Computed values

[LDA] BiSbSe3 [R3m, rhombohedral], -0.5% uniaxial strain along [11-20]: mean atomic volume = 26.4 A^3/atom